Simulation summary

crystal & space group & theory & bulk modulus B_0 [GPa] \\
\hline
V2WO6 & P42/mnm & r²SCAN+U & 226 \\